Calculated properties

cubic CsGeBr3 in Pm-3m by GW (G₀W₀@LDA) -> calculated VBM–CBM gap 1.34 eV
SiO2 in Ima2, +2% uniaxial strain along [100] by HSE06@PBE -> calculated VBM–CBM gap 7.45 eV; vs experiment: unstrained SiO2 (α-quartz, P3121): band gap 8.9 eV
diphosphorus triselenide, 2D form, uniaxially strained in-plane by +2%, normal to a shortest lattice vector by DFT (PBEsol) -> calculated VBM–CBM gap 1.70 eV
orthorhombic Ag<sub>2</sub>CuSn in Pmm2, no. 25, uniaxial strain ∥ [001]: +1%, transverse dimensions constant by DFT (PBE) -> calculated VBM–CBM gap 0.00 eV
rock salt zinc oxide in Fm-3m, no. 225 by PBE0 -> calculated VBM–CBM gap 3.10 eV; vs experiment: ZnO (wurtzite, P63mc): band gap 3.37 eV
orthorhombic TiWO<sub>5</sub> in Pmc2<sub>1</sub>, no. 26 by DFT (PBE) -> calculated VBM–CBM gap 2.26 eV
chlorargyrite (silver chloride) by HSE06@PBE -> calculated VBM–CBM gap 2.36 eV; vs experiment: band gap 3.2 eV (298 K)
orthorhombic RuCo<sub>2</sub>NiSi<sub>8</sub> in Cmmm, no. 65, biaxially strained by +2% in the (001) plane by LAK -> calculated VBM–CBM gap 0.00 eV
proustite silver thioarsenite by PBE0 -> calculated VBM–CBM gap 2.41 eV; vs experiment: band gap 2.0 eV (approximate)
AlB4P5 in Fmm2 by r2SCAN meta-GGA -> calculated VBM–CBM gap 0.41 eV
monoclinic ordered Ta<sub>0.5</sub>Nb<sub>0.5</sub>P in C2, no. 5 by HSE06 hybrid DFT -> calculated VBM–CBM gap 0.00 eV
monoclinic Zr<sub>5</sub>VN<sub>6</sub> in C2/m, no. 12 by DFT (PBE) -> calculated VBM–CBM gap 0.00 eV
tetragonal hafnium germanate in P-4m2, no. 115 by GW (G₀W₀@PBE) -> calculated VBM–CBM gap 1.96 eV
rock salt lithium chloride, biaxially strained by +2% in the (111) plane by GW (G₀W₀@LDA) -> calculated VBM–CBM gap 8.92 eV; vs experiment: unstrained LiCl (rock-salt, Fm-3m): band gap 9.5 eV (approximate)
GeSc2SeTe3 in Imm2, -2.25% biaxial strain in the (100) plane by BLYP -> calculated VBM–CBM gap 0.21 eV
monoclinic Hf<sub>6</sub>ZrN<sub>7</sub> in C2/m, no. 12, biaxially strained by +1.6% in the (001) plane by DFT (PBE) -> calculated VBM–CBM gap 0.00 eV